Computed values

Task: estimate the harmonic transition-state theory on optB88-vdW//rev-vdW-DF2 result for the bond scission of adsorbed C₂H₅ that gives CH₃CH* and H* on copper (111) (remark: the same calculation in rev-vdW-DF2 missed its lab check on barriers).
Answer: log10 of the forward rate constant in s⁻¹ (200 °C) 1.3, log10 of the forward rate constant in s⁻¹ (300 °C) 3.3, log10 of the forward rate constant in s⁻¹ (400 °C) 4.7 and log10 of the backward rate constant in s⁻¹ (300 °C, per site at unit coverages) 8.9

Q: What does harmonic transition-state theory on optB88-vdW//rev-vdW-DF2 give for the reaction cyclo[C(CH2CH3)CH2CH2CHCH]* → EtCpH* + H* on Ni/Si-terminated NiSi(111) (EtCpH: 1-ethylcyclopentadiene) (remark: the same calculation in rev-vdW-DF2 missed its lab check on barriers)?
A: The log10 of the forward rate constant in s⁻¹ (200 °C) is -0.2, the log10 of the forward rate constant in s⁻¹ (300 °C) is 2.1, the log10 of the forward rate constant in s⁻¹ (400 °C) is 3.7 and the log10 of the backward rate constant in s⁻¹ (300 °C, per site at unit coverages) is 3.4.

Task: estimate the harmonic transition-state theory on rev-vdW-DF2 result for the MoO₂Cl₂* + Si* → MoO₂Cl* + SiCl* step on the (321) surface of Mo (remark: this method missed its lab check on barriers).
Answer: log10 of the forward rate constant in s⁻¹ (200 °C, per site at unit coverages) 1.2, log10 of the forward rate constant in s⁻¹ (300 °C, per site at unit coverages) 3.3, log10 of the forward rate constant in s⁻¹ (400 °C, per site at unit coverages) 4.8 and log10 of the backward rate constant in s⁻¹ (300 °C, per site at unit coverages) 8.8

Task: estimate the harmonic transition-state theory on optB88-vdW//rev-vdW-DF2 result for the reaction RuCp2* → Ru(Cp)* + (Cp)* on Ru(10-11) (remark: the same calculation in rev-vdW-DF2 missed its lab check on barriers; the saddle is mainly another motion than the bond's breaking).
Answer: log10 of the forward rate constant in s⁻¹ (200 °C) 0.4, log10 of the forward rate constant in s⁻¹ (300 °C) 2.6, log10 of the forward rate constant in s⁻¹ (400 °C) 4.1, log10 of the backward rate constant in s⁻¹ (300 °C, per site at unit coverages) -23.9 and log10 of the reaction probability per collision from the gas (300 °C) -2.7

Task: estimate the harmonic transition-state theory on RPBE//rev-vdW-DF2 result for the reaction Ir(EtCp)(chd)* + O* → Ir(cyclo[CH2CHCHCHCHCH])(EtCp)* + OH* on Ir(111) (chd: 1,3-cyclohexadiene).
Answer: log10 of the forward rate constant in s⁻¹ (200 °C, per site at unit coverages) 5.7, log10 of the forward rate constant in s⁻¹ (300 °C, per site at unit coverages) 7.2, log10 of the forward rate constant in s⁻¹ (400 °C, per site at unit coverages) 8.2 and log10 of the backward rate constant in s⁻¹ (300 °C, per site at unit coverages) -3.7

Task: estimate the harmonic transition-state theory on RPBE//rev-vdW-DF2 result for Rh(cyclo[CCHCHCHCH])(CO)₂* → Rh(CO)₂* + cyclo[CCHCHCHCH]* on the Al/Rh-terminated RhAl(110) surface (remark: the barrier may be too low, as DFT didn't follow the whole path).
Answer: log10 of the forward rate constant in s⁻¹ (200 °C) 5.8, log10 of the forward rate constant in s⁻¹ (300 °C) 7.2, log10 of the forward rate constant in s⁻¹ (400 °C) 8.3 and log10 of the backward rate constant in s⁻¹ (300 °C, per site at unit coverages) 6.1

Task: estimate the harmonic transition-state theory on r²SCAN+rVV10//rev-vdW-DF2 result for the reaction SiHCl3* → SiHCl2* + Cl* on Ru/Si-terminated CsCl-type RuSi(110) (remark: the same calculation in rev-vdW-DF2 missed its lab check on barriers; it probably has a faster way to split; DFT didn't follow the whole path).
Answer: log10 of the forward rate constant in s⁻¹ (200 °C) 5.0, log10 of the forward rate constant in s⁻¹ (300 °C) 6.3, log10 of the forward rate constant in s⁻¹ (400 °C) 7.2, log10 of the backward rate constant in s⁻¹ (300 °C, per site at unit coverages) -2.7 and log10 of the reaction probability per collision from the gas (300 °C) -5.5

Task: estimate the harmonic transition-state theory on r²SCAN+rVV10//rev-vdW-DF2 result for the reaction TaH2(Cp)* → TaH(Cp)* + H* on N-terminated ε-TaN(10-11) (remark: the same calculation in rev-vdW-DF2 missed its lab check on barriers; the barrier may be too low, as DFT didn't follow the whole path).
Answer: log10 of the forward rate constant in s⁻¹ (200 °C) 6.8, log10 of the forward rate constant in s⁻¹ (300 °C) 7.9, log10 of the forward rate constant in s⁻¹ (400 °C) 8.8 and log10 of the backward rate constant in s⁻¹ (300 °C, per site at unit coverages) 7.5

Task: estimate the harmonic transition-state theory on rev-vdW-DF2 result for the bond scission of adsorbed SiH₃F that gives SiH₂F* and H* on tungsten (110) (remark: this method missed its lab check on barriers; it probably has a faster way to split).
Answer: log10 of the forward rate constant in s⁻¹ (200 °C) 12.8, log10 of the forward rate constant in s⁻¹ (300 °C) 12.8, log10 of the forward rate constant in s⁻¹ (400 °C) 12.8, log10 of the backward rate constant in s⁻¹ (300 °C, per site at unit coverages) 9.7 and log10 of the reaction probability per collision from the gas (300 °C) 0.0

Task: estimate the harmonic transition-state theory on optB88-vdW//rev-vdW-DF2 result for acac loss from adsorbed Rh(C₂H₄)(acac), giving Rh(C₂H₄)* + acac*, on Rh(111) (acac: acetylacetonate) (remark: the same calculation in rev-vdW-DF2 missed its lab check on barriers).
Answer: log10 of the forward rate constant in s⁻¹ (200 °C) 10.0, log10 of the forward rate constant in s⁻¹ (300 °C) 10.5, log10 of the forward rate constant in s⁻¹ (400 °C) 10.9 and log10 of the backward rate constant in s⁻¹ (300 °C, per site at unit coverages) 10.7

Task: estimate the harmonic transition-state theory on r²SCAN+rVV10//rev-vdW-DF2 result for the reaction TiBr4* → TiBr3* + Br* on Si-terminated C54-TiSi2(111) precovered with 10.3 Cl per nm² (1.36 nm² cell) (remark: the same calculation in rev-vdW-DF2 missed its lab check on clean surfaces' barriers; the surface itself rearranges; the layer rearranges into a lower form than its reference; it may split as it lands; the layer has a lower arrangement that the search missed; the saddle has no imaginary mode on a rigid slab; counts from the reactant's rearranged layer; the top may be too high, as its layer is in a higher form than the reactant's; may include a further rebuilding of the surface; may be too fast, as any rise to the separated fragments isn't counted).
Answer: log10 of the forward rate constant in s⁻¹ (200 °C) 0.7, log10 of the forward rate constant in s⁻¹ (300 °C) 2.6 and log10 of the forward rate constant in s⁻¹ (400 °C) 4.0

Task: estimate the harmonic transition-state theory on rev-vdW-DF2 result for the elementary step AlH₃I* + TiI₃* → TiHI₃* + AlH₂I* on the Al-terminated (110) surface of γ-TiAl (remark: this method missed its lab check on barriers; a bond is so stretched that an adsorbate may be little more than its pieces; the saddle is only one stage's, and another may be higher; DFT didn't follow the whole path).
Answer: log10 of the forward rate constant in s⁻¹ (200 °C, per site at unit coverages) 11.4, log10 of the forward rate constant in s⁻¹ (300 °C, per site at unit coverages) 11.7, log10 of the forward rate constant in s⁻¹ (400 °C, per site at unit coverages) 11.9 and log10 of the backward rate constant in s⁻¹ (300 °C, per site at unit coverages) 10.4

Task: estimate the harmonic transition-state theory on rev-vdW-DF2 result for the surface reaction Al(CH₃CH(CH₂)CH₃)(ads) + H(ads) → Al(ads) + CH₃CH(CH₃)CH₃(ads) on IrAl(110) with Al/Ir termination (remark: this method missed its lab check on barriers).
Answer: log10 of the forward rate constant in s⁻¹ (200 °C, per site at unit coverages) -6.7, log10 of the forward rate constant in s⁻¹ (300 °C, per site at unit coverages) -3.4, log10 of the forward rate constant in s⁻¹ (400 °C, per site at unit coverages) -1.0 and log10 of the backward rate constant in s⁻¹ (300 °C, per site at unit coverages) 3.0

Task: estimate the harmonic transition-state theory on rev-vdW-DF2 result for the elementary step CH₃I* + * → CH₃* + I* on tetragonal MoSi₂(112) with Si termination (remark: this method missed its lab check on barriers).
Answer: log10 of the forward rate constant in s⁻¹ (200 °C) 7.3, log10 of the forward rate constant in s⁻¹ (300 °C) 8.2, log10 of the forward rate constant in s⁻¹ (400 °C) 8.7, log10 of the backward rate constant in s⁻¹ (300 °C, per site at unit coverages) -9.4 and log10 of the reaction probability per collision from the gas (300 °C) -2.4

Q: What does harmonic transition-state theory on RPBE//rev-vdW-DF2 give for the reaction Al(CH3)* → Al* + CH3* on Al-terminated RuAl(100)?
A: The log10 of the forward rate constant in s⁻¹ (200 °C) is 10.4, the log10 of the forward rate constant in s⁻¹ (300 °C) is 10.8, the log10 of the forward rate constant in s⁻¹ (400 °C) is 11.1 and the log10 of the backward rate constant in s⁻¹ (300 °C, per site at unit coverages) is 7.6.

Task: estimate the harmonic transition-state theory on optB88-vdW//rev-vdW-DF2 result for CH₃CHNCH₃* dissociation to CH₃CNCH₃* + H* on the NiAl(110) surface exposing both Al and Ni (remark: the same calculation in rev-vdW-DF2 missed its lab check on barriers).
Answer: log10 of the forward rate constant in s⁻¹ (200 °C) 5.7, log10 of the forward rate constant in s⁻¹ (300 °C) 6.6, log10 of the forward rate constant in s⁻¹ (400 °C) 7.3, log10 of the backward rate constant in s⁻¹ (300 °C, per site at unit coverages) 7.1 and log10 of the reaction probability per collision from the gas (300 °C) -1.1

Q: What does harmonic transition-state theory on RPBE//rev-vdW-DF2 give for Me-amd* + BH₂* formation from BH₂N(C(CH₃)(NCH₃))(CH₃)* on a (111)-oriented Ni surface (Me-amd: N,N'-dimethylacetamidinate)?
A: The log10 of the forward rate constant in s⁻¹ (200 °C) is 5.1, the log10 of the forward rate constant in s⁻¹ (300 °C) is 6.6, the log10 of the forward rate constant in s⁻¹ (400 °C) is 7.6, the log10 of the backward rate constant in s⁻¹ (300 °C, per site at unit coverages) is 9.7 and the log10 of the reaction probability per collision from the gas (300 °C) is -9.0.

Task: estimate the harmonic transition-state theory on rev-vdW-DF2 result for BBB* → B2* + B* on the Si-terminated NbSi₂(101̄2) surface (remark: this method missed its lab check on barriers; the surface itself rearranges; the saddle has no imaginary mode on a rigid slab).
Answer: log10 of the forward rate constant in s⁻¹ (200 °C) 8.7, log10 of the forward rate constant in s⁻¹ (300 °C) 9.4 and log10 of the forward rate constant in s⁻¹ (400 °C) 9.9

Q: What does harmonic transition-state theory on rev-vdW-DF2 give for the bond scission of adsorbed CoCl₂ that gives CoCl* and Cl* on cobalt (0001) (remark: this method missed its lab check on barriers; it probably has a faster way to split)?
A: The log10 of the forward rate constant in s⁻¹ (200 °C) is 10.1, the log10 of the forward rate constant in s⁻¹ (300 °C) is 10.5, the log10 of the forward rate constant in s⁻¹ (400 °C) is 10.9, the log10 of the backward rate constant in s⁻¹ (300 °C, per site at unit coverages) is 10.8 and the log10 of the reaction probability per collision from the gas (300 °C) is 0.0.

Task: estimate the harmonic transition-state theory on RPBE//rev-vdW-DF2 result for the reaction Sc(N(CH3)2)2* → Sc(N(CH3)2)* + N(CH3)2* on Al/Sc-terminated Al3Sc(111).
Answer: log10 of the forward rate constant in s⁻¹ (200 °C) 3.7, log10 of the forward rate constant in s⁻¹ (300 °C) 5.5, log10 of the forward rate constant in s⁻¹ (400 °C) 6.8 and log10 of the backward rate constant in s⁻¹ (300 °C, per site at unit coverages) 11.4

Q: What does harmonic transition-state theory on RPBE//rev-vdW-DF2 give for Mo(NH)Br₂*-to-Mo(HBr)NBr* conversion on Mo/N-terminated beta-Mo₂N(001)?
A: The log10 of the forward rate constant in s⁻¹ (200 °C) is -6.1, the log10 of the forward rate constant in s⁻¹ (300 °C) is -2.5, the log10 of the forward rate constant in s⁻¹ (400 °C) is 0.0 and the log10 of the backward rate constant in s⁻¹ (300 °C) is 9.0.

Task: estimate the harmonic transition-state theory on rev-vdW-DF2 result for the reaction Ti(N(CH3)2)3* → Ti(N(CH3)2)2* + N(CH3)2* on Si-terminated TiSi(210) (axes b < c < a) (remark: this method missed its lab check on barriers).
Answer: log10 of the forward rate constant in s⁻¹ (200 °C) 4.4, log10 of the forward rate constant in s⁻¹ (300 °C) 6.2, log10 of the forward rate constant in s⁻¹ (400 °C) 7.4 and log10 of the backward rate constant in s⁻¹ (300 °C, per site at unit coverages) 9.2

Task: estimate the harmonic transition-state theory on RPBE//rev-vdW-DF2 result for the reaction Sc(acac)2* + H* → Sc(acac)* + Hacac* on Sc/Si-terminated ScSi(010) (axes c < a < b) (Hacac: acetylacetone (enol), acac: acetylacetonate) (remark: the program warned about an electronic state; the saddle is only one stage's, and another may be higher; DFT didn't follow the whole path).
Answer: log10 of the forward rate constant in s⁻¹ (200 °C, per site at unit coverages) -22.8, log10 of the forward rate constant in s⁻¹ (300 °C, per site at unit coverages) -16.5, log10 of the forward rate constant in s⁻¹ (400 °C, per site at unit coverages) -12.0 and log10 of the backward rate constant in s⁻¹ (300 °C, per site at unit coverages) 6.1